Calculated properties

r²SCAN gives Sb3AsSe8 (space group Cm) (remark: doubtful: it includes the strain energy of another functional's geometry) an energy relative to the composition-weighted average of AsSe<sub>2</sub> and SbSe<sub>2</sub> in their C2/m forms of 6.239 meV per atom.